First-principles data

- Ta-Fe compound TaFe (Pm3̄m): SCAN+rVV10 computed band gap Eg 0.00 eV
- BaFeTeO₆ (P312): r2SCAN (remark: doubtful: the run may have ended in a false, metastable or unconverged electronic or spin state) maximum site-projected spin moment 3.384 Bohr magnetons
- rhombohedral Mn₅Al₈, antimony on the aluminum site (Sb_Al) (next to 7 Al and 5 Mn), 1 in 16: r2SCAN+rVV10 (remark: doubtful: it includes the strain energy of another functional's geometry) substitution energy E_sub 0.93 eV
- SrGaAlSe4 (P4/nbm), (101) surface, 7.2 Å film: r2SCAN+rVV10 specific surface energy 0.74 J/m^2